Computed values

Crystal; Space group; System; Functional; Remark; Result
3C-SiC (F-43m) with Sb on 6.25% of the C sites (3.0×10²¹ cm⁻³); -; periodic array of neutral dopants, at the undoped r2SCAN lattice, no spin-orbit coupling; HSE06 on r2SCAN geometries; not checked against measurements; EF − EC (undoped host with the same number of electrons in jellium) 1.017 eV
bare Ru(0001) surface; -; "tetrakis(ethylmethylamido)hafnium adsorbed on a full inhibitor layer of trimethoxy(propyl)silane (bound by Si(nPr)(OMe)3 → SiC6H15O3* + ½ H2; 1.9 per nm²), less one molecule per cell,, 1.57 nm² cell"; rev-vdW-DF2//r2SCAN+rVV10; "not checked against measurements; the inhibitors move aside, over an unknown barrier"; energy of molecular adsorption, with negative values meaning bound -1.56 eV
bare W(110) surface; -; "tetrakis(dimethylamido)hafnium adsorbed on a full inhibitor layer of iodoethane (bound by EtI → C2H4* + I* + ½ H2; 2.7 per nm²), 1.48 nm² cell"; transition-state theory on optB88-vdW//r2SCAN+rVV10; "not checked against measurements; with estimated vibrations"; "Ea(molecular desorption, 250 °C) in the Arrhenius rate law 0.84 eV; log10(k_des/s⁻¹) for molecular desorption at 150 °C 9.1; log10(k_des/s⁻¹) for molecular desorption at 250 °C 11.0; log10(k_des/s⁻¹) for molecular desorption at 350 °C 12.3"
cubic titanium(IV) carbide; Fm-3m, no. 225; nickel replacing titanium, rich limits set by the pure elements or spontaneous vacancies, ignoring other compounds; r2SCAN; not checked against measurements; "E_sol(Ni), Ti-rich, μ_Ni = E_bulk(Ni) 3.64 eV; E_sol(Ni), C-rich, μ_Ni = E_bulk(Ni) 2.84 eV"
α-cristobalite SiO2(101) with 4.9 single silanols per nm²; -; "bis(ethylcyclopentadienyl)ruthenium adsorbed on a full inhibitor layer of (dimethylamino)trimethylsilane (bound by SiMe3(NMe2) + H* → SiC3H9* + C2H7N; 2.5 per nm²), 1.63 nm² cell, gas at 10 Pa"; transition-state theory on optB88-vdW//r2SCAN+rVV10; "not checked against measurements; with estimated vibrations"; log10 of the equilibrium fractional coverage by the intact molecule at 250 °C, ignoring reactions -7.2
non-crystalline InGaZnO₄; -; "Ga atom (bonded to 4 O; 3.81 Å from the defect) at an O vacancy holding two H (charge +2; as one H on metal and a hydroxyl; the missing O was bonded to 3 In and 1 Zn; nearest metals In at 2.0 Å, In at 2.3 Å, In at 2.4 Å, Zn at 2.4 Å and Zn at 3.0 Å)"; HSE06 on r2SCAN geometries; "such values missed their lab check; a learned potential made the glass"; ⁷¹Ga NMR quadrupolar coupling parameter C_Q -14.2 MHz
4H-SiC; P63mc; B on Si's site next to a vacancy of Si, on the hexagonal site of Si and the hexagonal site of Si, net spin 1 μB at charge 0 and 0 μB at charge -1; HSE06 + one-dimensional multiphonon theory; "the same atoms are lower as another defect; may be a broken-symmetry spin state; the spin is unsure; from an extrapolated curve; other routes probably dominate; such values missed their lab check badly, and real capture can be far faster"; "direct multiphonon-emission cross section for conduction-band electron capture at 300 K, q = 0 2.1e-22 cm²; direct multiphonon-emission cross section for conduction-band electron capture at 150 K, q = 0 2.4e-23 cm²; direct multiphonon-emission cross section for conduction-band electron capture at 450 K, q = 0 2.1e-21 cm²; nonradiative electron capture coefficient at 300 K, direct multiphonon emission, for a center initially in charge state 0 4.1e-15 cm³/s; Ea of the electron capture cross section around 300 K, defect initially in charge state 0 0.13 eV"
SiO2 on Si3N4; -; "N atom (bonded to 4 Si at 1.79 to 1.83 Å; 1.8 Å from the defect's centre; 5.6 Å into the amorphous Si3N4 from the interface) at a Si dangling bond (backed by three N) (charge +1; 6.4 Å into the amorphous Si3N4 from the interface) in a stack"; PBEsol ΔSCF on HSE06 geometries; "atoms' shifts narrowly missed their lab check; one small model of the interface"; "XPS binding-energy shift of N 1s from the same atom's defect-free value 1.97 eV; initial-state term of ΔEB(N 1s) relative to the same atom in the defect-free model 2.09 eV; final-state term of ΔEB(N 1s) relative to the same atom in the defect-free model -0.12 eV"
fragmentation of surface-bound SiH₂N(C(CH₃)(NCH₃))(CH₃) into SiH₂ and N,N'-dimethylacetamidinate (Me-amd) adsorbates on MnP-type RhSi(011) with silicon termination (lattice constants b < a < c); -; Me-amd: N,N'-dimethylacetamidinate; rev-vdW-DF2; not checked against measurements; reaction energy at infinite separation of the adsorbed species 0.17 eV
gas-phase reaction WCl5 + Si(OH)(OSiH3)3 → W(OH)Cl4 + SiCl(OSiH3)3; -; "second reactant: a molecular model of a lone silanol; surface modeled: silica"; transition-state theory with Eckart tunneling on PBE0-D3(BJ)//ωB97X-D3(BJ); "not checked against measurements; strong spin-orbit coupling is left out"; "log10 of the bimolecular rate constant in cm³/(molecule·s) at 100 °C (high-pressure limit) -21.6; log10 of the bimolecular rate constant in cm³/(molecule·s) at 200 °C (high-pressure limit) -20.7; log10 of the bimolecular rate constant in cm³/(molecule·s) at 300 °C (high-pressure limit) -20.1; log10 of the bimolecular rate constant in cm³/(molecule·s) at 400 °C (high-pressure limit) -19.6"
ion-pair production in the gas phase (e + Fe(OH)₂ → Fe(OH)⁺ + OH⁻ + e); -; -; PBE0-D3(BJ)//ωB97X-D3(BJ); not checked against measurements; minimum energy thermochemically required for the reaction at 0 K 10.47 eV
otherwise Cl-covered Si(001)-2×1; -; band of the antisymmetric As-Cl stretch of Cl bonded to As (one mode per cell) at the reacting site after the step AsCl3(g) → AsCl2* + Cl* (at the two atoms of one dimer (bare Si and bare Si)), 2.4 nm² cell; rev-vdW-DF2; the product may have lower forms; harmonic vibrational frequency 363 cm-1
BOC(CF₃)(CHC(CF₃)(O)) surface species on Cu(111); -; -; rev-vdW-DF2; -; "net charge of the adsorbed species by Bader analysis -0.33 e; adsorption-induced work function change at a coverage of one adsorbate per 1.41 nm² -0.07 eV; highest harmonic wavenumber of the adsorbate 3123 cm-1"
gas-phase reaction PtCl2 → PtCl + Cl; -; -; r2SCAN+rVV10//PBE0-D3(BJ); "not checked against measurements; spin-orbit coupling is treated only roughly"; enthalpy change for the reaction at 298 K 380.5 kJ/mol
pristine Co(0001); -; "surface Co atom (bonded to 9 Co, and to O of the adsorbate; 0.2 Å above the adsorbate-free surface's top heavy atom; one of 6 alike) beside reacted MeSO3H (split into CH3O2S (on Co) and OH (on Co)), coverage 1.19 per nm²"; RPBE ΔSCF on r2SCAN+rVV10 geometries; "its lab check passed, but had no case like this; its calibration, in a metal, may not carry over; other products may be lower; about the mean of a spin-split line"; Co 2p3/2 binding energy (referenced to the Fermi level, calibrated to one measured line) 778.10 eV
amorphous HfO2 with 6.7 OH per nm²; -; "reaction [C4H9S]* + Hf(MeCp)2Me(OMe) → Me* + [C4H9S]Hf(MeCp)2(OMe) (Hf(MeCp)2Me(OMe) = methoxo(methyl)bis(methylcyclopentadienyl)hafnium) at a full inhibitor layer of butanethiol (bound by BuSH + OH* → C4H9S* + H2O; 3.3 per nm²), 1.19 nm² cell, gas at 10 Pa"; transition-state theory on r2SCAN+rVV10; "not checked against measurements; one patch of a glass that a learned potential made; with estimated vibrations"; "log10 of the net turnover frequency in s⁻¹ at 150 °C, neglecting competing reactions -12.9; log10 of the net turnover frequency in s⁻¹ at 250 °C, neglecting competing reactions -11.3; log10 of the net turnover frequency in s⁻¹ at 350 °C, neglecting competing reactions -10.2"
interstitial hydrogen in amorphous indium gallium oxide (In:Ga = 1:2); -; mean over sites, Fermi level at the conduction band minimum, against ½H2; HISS; "a learned potential made the glass; not checked against measurements"; "formation energy in charge state +1 -0.17 eV; E_form at charge -1 (only hydride sites included at charge -1) 0.60 eV"
the second transition state in the aqueous cleavage of the Si-O bond of Si(OH)3-OSi(OH)3 (a cluster model of SiO2) by F⁻; -; "2 further explicit waters, etchant at 1 mol/L, associative path; at this point: Si-O breaks"; ωB97M-V/SMD//B3LYP-D4; -; "Si-O Wiberg bond order (bond to the leaving group) 0.18; charge of the central Si in Knizia's intrinsic atomic orbital scheme 1.95 e; intrinsic atomic orbital (IAO) charge of the departing oxygen -1.08 e"
B-doped wurtzite GaN with B on 4.17% of cation sites; -; (0001) film at +1% biaxial strain, one quasi-random Ga46B2N48 cell, single domain; PBEsol; not checked against measurements; "piezoelectric modulus e33 0.83 C/m²; piezoelectric modulus e31 -0.32 C/m²; piezoelectric modulus e15 -0.22 C/m²; piezoelectric modulus e31,f of a laterally clamped film -0.52 C/m²"
few-layer GaSe (3 layers, stacking order AbbA-BccB-CaaC); -; sites lettered from the bottom, anions in capitals; rev-vdW-DF2; not checked against measurements; "in-plane lattice parameter a constrained to the monolayer value 3.783 Å; interlayer binding energy per interface 15.63 meV/Å^2; potential step (top vacuum minus bottom vacuum) -48.3 mV; perpendicular 2D polarization P⊥ (positive from bottom to top) -0.428 pC/m"
amorphous mixed oxide of indium, gallium and zinc in the atomic proportions 3:2:1; -; "In atom (bonded to 6 O; 2.78 Å from the defect) at interstitial H (charge +1; as a hydroxyl; nearest metals In at 2.6 Å, Ga at 2.6 Å, In at 2.8 Å, In at 3.1 Å and In at 3.1 Å)"; HSE06 on r2SCAN geometries; "such values missed their lab check, which had only other elements; a learned potential made the glass; includes a lasting rearrangement of the glass; the sign means little, as η is near 1"; ¹¹⁵In NMR quadrupolar coupling parameter C_Q 164 MHz
pre-reactive complex for HfCl₄ + SiH(OSiH₃)₃ → Hf(Si(OSiH₃)₃)Cl₃ + HCl (gas phase); -; "singlet; second reactant: a molecular model of a hydride; surface modeled: silica"; ωB97X-D3(BJ); -; "S − S(separated reactants) at 298 K and 1 bar -186.1 J/(mol K); r(Hf-O) for the shorter additional inter-reactant bond 2.31 Å; Mayer BO (Hf-O, shorter additional reactant–reactant bond) 0.28; length of the longer additional bond between the reactants (Hf-O) 2.32 Å; Mayer bond order of the longer additional Hf-O bond between the two reactants 0.28; Σq_Hirshfeld (atoms of reactant 1) -0.26 e"
otherwise H-covered Si(001)-2×1; -; "reaction PH3(g) → PH2* + H* (dissociative adsorption; PH2 goes to the Si atom and H to the Ge atom) at the two atoms of one dimer (bare Si and bare Ge), 2.36 nm² cell"; rev-vdW-DF2//r2SCAN+rVV10; r2SCAN+rVV10 missed its lab check on barriers; "barrier height referenced to the adsorbed state 0.73 eV; ΔETS with reactants at infinite separation as reference -0.33 eV; ΔE‡_rev 1.50 eV"
Ne–Cl pair (neutral atoms, isolated); -; lowest electronic state found, spin-unrestricted; scalar-relativistic r2SCAN; spin-contaminated, so the true ground state's may differ; "Nα − Nβ at R = 0.35 Å 1; Nα − Nβ at R = 0.4 Å 1"